First-principles data

With r2SCAN, we obtain for In$_8$Cu$_4$Ca in I4/mmm a 450 nm reflectance of 78 %, a 550 nm reflectance of 76 %, a 633 nm reflectance of 77 % and a 650 nm reflectance of 77 %. With r2SCAN, we obtain for Zn$_2$Ca in Imma a 450 nm reflectance of 63 %, a 550 nm reflectance of 68 %, a 633 nm reflectance of 68 % and a 650 nm reflectance of 67 %. With r2SCAN, we obtain for AuNi$_4$Ta in F$\bar{4}$3m a 450 nm reflectance of 54 %, a 550 nm reflectance of 52 %, a 633 nm reflectance of 64 % and a 650 nm reflectance of 65 %. Calculations on Zn$_2$AuCu in I$\bar{4}$m2 with r2SCAN yield a 450 nm reflectance of 63 %, a 550 nm reflectance of 71 %, a 633 nm reflectance of 74 % and a 650 nm reflectance of 73 %.